Calculated properties

Calculations on Pd6FeCoAg4 (I4/mmm) with DFT (LDA) (remark: not the ground state) yield a D(E) averaged from about 0.4 eV below to about 0.4 eV above EF of 0.707 states/eV per atom, a near-EF spin polarization of -44.66 % and a largest atomic spin magnetic moment of 3.058 μ_B.